Simulation summary

Crystal & Space group & Case & Method & Density of states N(E) averaged over approximately EF ± 0.4 eV [states/eV per atom] \\
\hline
La₂Au & #58 & lattice fixed to that of La₂Ir & r2SCAN+SOC & 1.391 \\
Zr2TaRu6In3 & Cmmm & - & AM05 & 0.576 \\